First-principles data

When Sn2SSeTe2 in P3m1, no. 156 is calculated with PBE+D3(BJ), the atomic volume is 26.8 Å^3/atom.
We ran GGA-PBEsol on LiNbNCl in P-6m2, no. 187 and found that its atomic volume is 13.2 Å^3/atom.